Computed values

Q: What does HISS give for LuSi (Cmcm) (on the lattice of HfSi)?
A: The lowest zone-center optical phonon frequency (negative if imaginary) is 141.2 cm^-1.

Task: estimate the vdW-DF3-opt2 result for B2NP (P-4m2) (at 2 GPa).
Answer: lowest zone-center optical phonon frequency (negative if imaginary) 408.8 cm^-1

Q: What does r2SCAN give for ThNBr (P4/nmm)?
A: The lowest zone-center optical phonon frequency (negative if imaginary) is 69.66 cm^-1.

Task: estimate the MACE-MPA-0+D3(BJ) (machine-learned potential) result for Zn5OSe4 (I-4m2).
Answer: lowest zone-center optical phonon frequency (negative if imaginary) 44.27 cm^-1

Task: estimate the SevenNet-l3i5 (machine-learned potential) result for orthorhombic ScGdO₃ (+3% uniaxial strain along [100]).
Answer: lowest zone-center optical phonon frequency (negative if imaginary) 67.37 cm^-1

Q: What does r²SCAN+D3(BJ)-ATM give for YInV2O8 (I-4)?
A: The lowest zone-center optical phonon frequency (negative if imaginary) is 136.1 cm^-1, the mean high-frequency relative permittivity is 4.968, the n∞ (orientational average) is 2.229 and the birefringence n∥ − n⊥ relative to the optic axis is -0.113.

Q: What does r2SCAN give for AuAg2 (C2/m)?
A: The lowest zone-center optical phonon frequency (negative if imaginary) is 48.49 cm^-1.

Task: estimate the PBEsol result for Hf3Fe2Ni (P4/mmm).
Answer: lowest zone-center optical phonon frequency (negative if imaginary) 62.58 cm^-1